Calculated properties

[r2SCAN with half a core hole] a-InGaZnO4 at a low density of 4.75 g/cm³, O atom (neighbours Ga at 1.82 Å (which has 4 O), In at 2.10 Å (4 O), In at 2.23 Å (5 O); 3.16 Å from the defect) at an O vacancy (charge +2; the missing O was bonded to 1 In and 2 Zn; nearest metals In at 2.3 Å, Zn at 2.5 Å, Zn at 2.8 Å, Ga at 3.2 Å and Ga at 3.4 Å), broadened by 1 eV, energy scale aligned to the experimental peak of ZnO (remark: not checked against measurements; a learned potential made the glass): maximum cross-section σ_max of the 1st of 3 O K-edge absorption peaks = 0.91 Mb, O K-edge XAS intensity at the top of peak 2 of 3 (as a cross section) = 1.07 Mb, O K-edge absorption cross section at the 3rd of 3 peaks = 0.50 Mb